Computed values

Calculations on Zn2In3(100) surface (P4/mbm) (7.2 Å thick film) with DFT-r2SCAN yield a work function φ of 4.2 eV.
With vdW-DF2, we obtain for CaZnIn(10-10) surface (P-62m) (18.8 Å thick film) a work function φ of 3.4 eV.
Calculations on a thin (001)-oriented layer of Ca4Sn2N (approximately 7 Å thick, indexed in the unit cell of the ordered structure) with DFT (LDA) yield a work function φ of 3.5 eV.
With DFT-r2SCAN, we obtain for BaGa2Ge2(100) surface (I4/mmm) (4.5 Å thick film) a work function φ of 3.6 eV.
With DFT-HSE06, we obtain for the (100) surface of Gd2B3C2 (Cmmm) (8.5 Å film) a work function φ of 3.6 eV.
Calculations on Mg4YPt2(001) surface (P42/mnm) (11.1 Å thick film) with DFT-PBEsol yield a work function φ of 3.9 eV.
With HSE03, we obtain for YRu2CP(100) surface (Cmcm) (7.5 Å thick film) a work function φ of 4.0 eV.
Calculations on TiIr5(010) surface (Cmmm) (11.6 Å thick film) with optPBE-vdW yield a work function φ of 5.2 eV.
Calculations on Tl2WBr6(101) surface (I4/m) (5.9 Å thick film) with DFT-PBEsol yield a work function φ of 4.6 eV.
Calculations on VHfTaC3(110) surface (I4mm) (4.4 Å thick film) with DFT-HSE06 yield a work function φ of 3.3 eV.
With HSE03+SOC, we obtain for a thin (110)-oriented layer of MgYPt2 (slab thickness of about 7 Å) (remark: doubtful) a work function φ of 3.8 eV.
Calculations on RhCo4Pt3(010) surface (C2/m) (6.6 Å thick film) with GAM yield a work function φ of 4.5 eV.
Calculations on a (100) film of Y5P4S (about 9 Å thick ({310} on the underlying cubic axes), with La for the outermost Y) with MS1 yield a work function φ of 2.6 eV.
Calculations on BaPtGa3(100) surface (I4mm) (8.9 Å thick film) with DFT-PBEsol yield a work function φ of 3.6 eV.
Calculations on Hf2AgZn2(100) surface (P4/mbm) (10.0 Å thick film) with optB88-vdW yield a work function φ of 3.9 eV.
Calculations on PbSnSe2(100) surface (Cmmm) (10.6 Å thick film) with DFT-HSE06 (remark: doubtful) yield a work function φ of 4.2 eV.